GeSe2 (Fdd2), (100) surface, 9.8 Å film by HSE06@PBE => ionisation energy 6.0 eV